{"compound": "perovskite-structured CaTiO3", "system": "(001) film at +1% biaxial strain, space group P1", "method": "r2SCAN+rVV10", "remark": "not checked against measurements", "avg. bond distance for Ca [angstrom]": 2.476, "shortest Ca bond length [angstrom]": 2.322, "effective coordination number (ECN) of calcium": 7.7, "largest Ca displacement magnitude u_max from ideal positions [angstrom]": 0.27, "avg. bond distance for Ti [angstrom]": 1.956, "shortest Ti bond length [angstrom]": 1.905}
{"compound": "perovskite CaHfO3", "system": "(111) film at 0% biaxial strain, space group P21/c", "method": "r2SCAN+rVV10", "remark": "not checked against measurements", "avg. bond distance for Ca [angstrom]": 2.453, "shortest Ca bond length [angstrom]": 2.335, "effective coordination number (ECN) of calcium": 6.4, "largest Ca displacement magnitude u_max from ideal positions [angstrom]": 0.28, "avg. bond distance for Hf [angstrom]": 2.081, "shortest Hf bond length [angstrom]": 2.076}
{"compound": "Ruddlesden-Popper Ca3Zr2O7", "system": "(001) film at -2% biaxial strain, space group Cmc21", "method": "r2SCAN+rVV10", "remark": "not checked against measurements", "avg. bond distance for Ca [angstrom]": 2.355, "shortest Ca bond length [angstrom]": 2.254, "effective coordination number (ECN) of calcium": 5.3, "largest Ca displacement magnitude u_max from ideal positions [angstrom]": 0.39, "avg. bond distance for Zr [angstrom]": 2.083, "shortest Zr bond length [angstrom]": 2.057}